In₄Ga₄P₅As₃ (Cm, monoclinic); PBE; formation energy -0.29 eV/atom